Computed values

polar orthorhombic (Pca21) Hf0.5Zr0.5O2 with Se on 3.12% of the anion sites, stress-free, one quasi-random Hf16Zr16O62Se2 cell / HSE06 (remark: not checked against measurements) / average high-frequency dielectric constant ε∞ 4.83
Al(CH3)Br2/Mo(111) / rev-vdW-DF2 / nearest-neighbour Al_ads–Mo_surf distance 2.67 Å / nearest-neighbour Br_ads–Mo_surf distance 2.59 Å / nearest-neighbour C_ads–Mo_surf distance 2.27 Å / d_max(Al-Br) within the adsorbate 2.60 Å / r(Al–C) within the adsorbate 2.18 Å / d_max(C-H) within the adsorbate 1.11 Å
α-quartz O2Si, As substitutional on Si adjacent to a B substitutional on Si, charge -1, spin 1/2, about C1 symmetry, nucleus: Si with 4 O at 1.60 to 1.63 Å, 3.19 Å from the atom with the most spin / DD-PBE0 on HSE06 geometries (remark: this charge is never the stable one) / Voronoi spin population of the atom 0.006 electrons
TiO2 (anatase, 16 f.u.) with 2 of the Ti sites occupied by Bi and 1 of the O sites vacant, most stable configuration found, cell and ions fully relaxed, P-1 symmetry, ideal anatase axes (a ≤ b), single-domain response at fixed strain, T = 0 K / r2SCAN+rVV10 with PBEsol's Born charges and ε∞ (remark: this method missed its lab check; the anatase cell is partly reconstructed) / large-signal εr (E ∥ b, ±1 MV/cm) 46.4 / b-axis polarization induced by an electric field of 1 MV/cm 4.02 μC/cm² / stored energy density at 1 MV/cm along the b axis 2.02 J/cm³
ZB AsGa, Si substitutional on Ga adjacent to a vacancy on the As sublattice, net spin moment: 1 μB for charge +1, 0 μB for charge 0 / HSE06 (remark: one charge is never the lowest (negative U); from an extrapolated curve; such barriers missed their lab check, and real ones can be far lower) / classical electron capture barrier at charge +1 from the configuration coordinate diagram 0.38 eV / classical hole capture barrier at charge 0 from the configuration coordinate diagram 0.00 eV
amorphous In-Ga-Zn oxide (In:Ga:Zn = 2:3:1), In atom (with a share of the trapped electrons; neighbours O at 2.32, 2.38 and 2.38 Å; nearest metal In at 3.21 Å; 2.25 Å from the defect) at an O vacancy holding one H (charge -1; as H on metal; the missing O was bonded to 2 In and 1 Ga; nearest metals Ga at 1.8 Å, In at 2.2 Å, In at 2.2 Å, Ga at 3.4 Å and In at 3.5 Å) / LAK on r2SCAN geometries (remark: such values missed their lab check, which had only other elements; a learned potential made the glass; it may ionize in a larger cell; metals trap two of the electrons, and in HSE06 such forms are almost never as stable as charge +1; includes a lasting rearrangement of the glass) / ¹¹⁵In NMR quadrupolar coupling parameter C_Q -228 MHz / EFG tensor asymmetry 0.26
MgO (space group #225), F substitutional on O adjacent to a N substitutional on O, most favourable atomic arrangement for each defect charge / DD-r2SCAN (remark: not checked against measurements) / defect relaxation volume in charge state +1 at EF = E_VBM 4.8 Å³ / relaxation volume of the defect with charge +1, electron chemical potential at the CBM 15.2 Å³
gas-phase reaction [BH2(vinyl)]2 → 2 BH2(vinyl) / a collision-limit estimate on ωB97M(2)//PBE0-D3(BJ) (remark: not checked against measurements) / maximum possible log10 k∞ at 200 °C, k∞ in s⁻¹ 6.1 / maximum possible log10 k∞ at 300 °C, k∞ in s⁻¹ 8.5 / maximum possible log10 k∞ at 400 °C, k∞ in s⁻¹ 10.1
a-InGaZnO4 obtained at a quenching rate of 270 K ps⁻¹, In atom (with a share of the trapped electrons; neighbours O at 2.12, 2.14 and 2.18 Å; nearest metal In at 2.90 Å; 3.11 Å from the defect) at interstitial H (charge -1; as a hydroxyl; nearest metals Ga at 2.5 Å, Ga at 2.6 Å, Zn at 2.6 Å, In at 2.7 Å and Ga at 2.8 Å) / LAK ΔSCF on r2SCAN geometries (remark: not checked against measurements; a learned potential made the glass; it may ionize in a larger cell; metals trap two of the electrons, and in HSE06 such forms are almost never as stable as charge +1; includes a lasting rearrangement of the glass; without the cell's charged background, about 0.2 eV higher per unit of positive charge) / In 3d binding energy relative to the average for indium in the defect-free film -0.57 eV
two-atom system of uncharged K and Sr in free space, lowest state found, E(AB) − E(A) − E(B) / scalar-relativistic r2SCAN (remark: not checked against measurements) / interaction energy ΔE_int at 3.25 Å 0.435 eV / interaction energy ΔE_int at 3.5 Å 0.111 eV / interaction energy ΔE_int at 3.75 Å -0.091 eV / interaction energy ΔE_int at 4 Å -0.202 eV
SiBr3Cl* → SiBr2Cl* + Br* on the Si-terminated Mo3Si(110) surface / r2SCAN+rVV10//rev-vdW-DF2 (remark: the same calculation in rev-vdW-DF2 missed its lab check; DFT didn't follow the whole path) / barrier height from the adsorbed reactant to the transition state 0.20 eV / Ea,app (from the gas-phase reactant) -0.46 eV
a 4-atom Mo cluster on Rh(111), lowest form found, unreacted with the surface / RPBE (remark: the same calculation in r2SCAN+rVV10 missed its lab check; rests on an intact structure that is metastable against reacting with the surface) / Eb/n relative to isolated adatoms (positive = attractive) 0.34 eV / ΔE for detaching one adatom to infinite separation on the surface 0.43 eV / E_f/atom, referenced to the bulk metal 0.98 eV / average energy per atom needed to remove all atoms of the cluster from the surface to vacuum as free atoms 4.67 eV / ΔE of fission into supported clusters of size 2 and 2 1.34 eV
(0001) surface of β-Si3N4 covered by 6.0 NH2 and 6.0 NH per nm², reaction N-H* + SiHCl3 → N-SiHCl2* + HCl (first ligand exchange), surface supercell of 1.50 nm² / ωB97M-V//r2SCAN+rVV10 (remark: not checked against measurements) / reaction energy from separated reactants to separated products -0.23 eV / E(adsorbed products) − E(separated reactants), before desorption -0.78 eV / desorption energy of the volatile product 0.56 eV
gas-phase oxidative addition of SiH2Cl2 to RhCl(CO)2 to form Rh(SiH2Cl)Cl2(CO)2 / ωB97X-D3(BJ) / internuclear distance R(Si-Cl) of the ruptured bond in the reaction product 2.60 Å / residual Si···Cl Mayer bond order in the product after cleavage of that bond 0.32 / product Rh-Si bond length (bond formed by the reaction) 2.34 Å / Mayer bond index for the Rh-Si bond formed in the product 0.75 / product Rh-Cl bond length (bond formed by the reaction) 2.31 Å / Mayer bond index for the Rh-Cl bond formed in the product 0.78
corundum-type Ga2O3, Cl substitutional on O / HSE06 / nearest-neighbour Cl–Ga distance, charge state +1 2.22 Å / off-center displacement of Cl (charge state +1) 0.16 Å
gas-phase dissociation Zn(OiPr) → Zn + OiPr / ωB97M-V//ωB97X-D3(BJ) (remark: not checked against measurements) / ΔE_diss(0 K) 1.19 eV
Si–Ge bond cleavage in SiH2F-GeH3 (a cluster model of SiGe) by HF in aqueous solution, plus 3 explicit H2O, etchant conc. 1 M, proceeding associatively / LC-ωPBE-D3(BJ)/SMD//B3LYP-D4 (remark: this method missed its lab check) / free energy of the pre-reaction complex with respect to the isolated reactants at 25 °C 26.0 kJ mol⁻¹ / Gibbs energy of activation for TS1 measured from the separated reactants (Si-F formation and H transfer, 25 °C) 31.6 kJ mol⁻¹ / free energy of intermediate 1 (adduct) at 25 °C with respect to the separated reactants 25.6 kJ mol⁻¹ / Gibbs energy at 25 °C of the second transition state, where the silicon–germanium bond breaks, referenced to infinitely separated reactants 86.6 kJ mol⁻¹ / Gibbs energy of the 2nd intermediate with respect to the infinitely separated reactants at 25 °C (bond ruptured, new group attached to the centre) 70.4 kJ mol⁻¹ / ΔG‡ of TS3 (step with 2 H transfers) with respect to the separated reactants at 25 °C 77.1 kJ mol⁻¹
amorphous In-Ga mixed oxide with a molar In-to-Ga ratio of 1:5, O atom (bonded to 3 Ga; 3.80 Å from the defect) at interstitial H (charge -1; as a hydroxyl; nearest metals Ga at 2.5 Å, Ga at 2.5 Å, Ga at 2.7 Å, Ga at 3.0 Å and Ga at 3.1 Å) / HSE06 on r2SCAN geometries (remark: such values missed their lab check; a learned potential made the glass; metals trap two of the electrons, and in HSE06 such forms are almost never as stable as charge +1; includes a lasting rearrangement of the glass) / ¹⁷O quadrupole coupling C_Q (eQV_zz/h) 4.12 MHz
extra H atom at an interstitial site in a stack of monoclinic HfO2(001) between Ti3AlC(001) electrodes, monoclinic HfO2 side of interface 1, 8.5 Å from the outer electrode plane, sheet density 7.5×10¹³ cm⁻² / LAK (remark: one site in one model; far spins add noise; only one void was searched; not checked against measurements) / ΔEf at the gate-electrode Fermi level, H2 molecules as reference 0.55 eV
gaseous Ir(O2CH)2⁺, triplet, cation of: bis(formato)iridium / r2SCAN-D4//ωB97X-D3(BJ) (remark: the singlet is spin-contaminated, so the true gap is probably about twice this) / ΔE(triplet → singlet) excluding zero-point energy 0.20 eV
a regular Si-Si bond with added F near the interface of SiO2 on Si(001) (model 3), 1.6 Å into the Si from interface 1 / r²SCAN (remark: one site in one model; one charge is only metastable; the passivant doesn't stay bonded at the defect; the defect moves or rebonds away from this site; the same calculation in HSE06 missed its lab check) / E(+1/0) − EV, with EV of Si -0.07 eV / E(0/-1) − EV, with EV of Si 0.81 eV
supported Ru_5 cluster on bare RuAl(110), lowest-energy isomer identified, without surface reaction / RPBE (remark: the same calculation in r2SCAN+rVV10 missed its lab check) / Eb/n relative to isolated adatoms (positive = attractive) 0.46 eV / ΔE for detaching one adatom to infinite separation on the surface 0.44 eV / E_f/atom, referenced to the bulk metal 0.96 eV / average energy per atom needed to remove all atoms of the cluster from the surface to vacuum as free atoms 5.02 eV / ΔE of fission into supported clusters of size 3 and 2 1.03 eV
Si(100)-(2×1), with one Cl on each dimer atom, etch step (*Si)GeCl3 → *SiCl + GeCl2(g) (GeCl2 leaving; once the site has reacted with 2 Cl2; Ge in place of the reacting Si atom), 1.18 nm² cell / HSE06-D3(BJ)//r2SCAN+rVV10 with a ωB97M-V cluster correction (remark: r2SCAN+rVV10 missed its lab check on desorption; includes the strain of a crowded layer) / E_rxn to the isolated products -0.50 eV / energy to desorb the gaseous product 0.44 eV
polar orthorhombic (Pca21) HfO2 with Y on 6.25% of the cation sites and compensating vacancies on 1.56% of the O sites, with the dopants filling adjacent cation planes in turn, normal to the polar phase's c axis, stress-free, Hf30Y2O63 cell / r²SCAN (remark: not checked against measurements) / average high-frequency dielectric constant ε∞ 4.65
freestanding HfO2 membrane with (011) faces and 6 cation layers, derived from the polar oIII polymorph (Pca2_1), polar axis: c, supercell: 1×2, negative-to-positive face transfer: 1 O²⁻ per 74 Å² / PBEsol on r2SCAN+rVV10 geometries (remark: not checked against measurements) / surface formation energy (mean of both faces) 1.61 J/m² / E_rel (reference: bulk monoclinic P21/c) 680.3 meV per cation / ΔE_bulk of the parent phase relative to the m-phase (P21/c) 60.0 meV per cation / total-energy difference from the pristine slab per charge pair introduced at the surfaces (negative = stabilizing) -2.168 eV / ΔE_vac (P+ surface minus P− surface) -0.60 eV
gas-phase dissociation MoOCl(NEt2) → MoOCl + NEt2 / ωB97M-V//ωB97X-D3(BJ) (remark: not checked against measurements; a ground state's spin is unsure) / ΔE_diss(0 K) 3.33 eV
an adlayer of atomic H on Ru(10-11), 0.93 nm² cell / rev-vdW-DF2 / E_f per adsorbate at 1.1 nm⁻² (average, referenced to H2(g)) -0.67 eV / E_f per adsorbate at 4.3 nm⁻² (average, referenced to H2(g)) -0.66 eV / E_f per adsorbate at 7.6 nm⁻² (average, referenced to H2(g)) -0.63 eV / E_f per adsorbate at 9.7 nm⁻² (average, referenced to H2(g)) -0.62 eV / E_f per adsorbate at 11.9 nm⁻² (average, referenced to H2(g)) -0.60 eV / E_f per adsorbate at 15.1 nm⁻² (average, referenced to H2(g)) -0.57 eV
HfAl2O5 glass, reaction Al-O + HF → Al-F + H-O of one molecule with one Al-O bond, one bond chosen as representative, 1.84 Å long, coordination 6 O at the attacked Al and 3 Al at the leaving O, angles to the bond at that O 98° and 105° / PBE0-D3(BJ) on r2SCAN+rVV10 geometries (remark: a learned potential made the glass) / calculated HOMO–LUMO gap at Γ of the initial molecule-free cell 6.57 eV
NTi (space group #225), relaxed [111] tensile loading at a fixed hydrostatic pressure of −2 GPa, stress and strain measured from equilibrium at that pressure / r²SCAN (remark: not checked against measurements; in r2SCAN an instability sets in before the peak) / ideal tensile strength σ_ideal at the first Cauchy stress maximum 109.3 GPa / engineering tensile strain at peak stress 42.5 %
gas-phase DI process e⁻ + SiH2(OH) → 2e⁻ + SiH2⁺ + OH / r2SCAN-D4//ωB97X-D3(BJ) (remark: not checked against measurements) / thermodynamic threshold (T = 0 K) 13.34 eV
an isolated pair of neutral Be and Lu atoms, lowest electronic state found, relative to the separate atoms / scalar-relativistic ωB97M-V (remark: not checked against measurements) / interaction energy ΔE_int at 0.15 Å 8513.2 eV / interaction energy ΔE_int at 0.2 Å 4703.3 eV / interaction energy ΔE_int at 0.25 Å 2842.7 eV / interaction energy ΔE_int at 0.3 Å 1845.9 eV / interaction energy ΔE_int at 0.35 Å 1256.3 eV / interaction energy ΔE_int at 0.4 Å 878.5 eV
CH3CH(CH3)NCHCHNC(CH3)CH3 adsorbed on Ni/Si-terminated NiSi(111) / rev-vdW-DF2 (remark: this method missed its lab check; the surface itself rearranges) / ΔEf (vs. CH4(g), NH3(g), H2(g)) 5.61 eV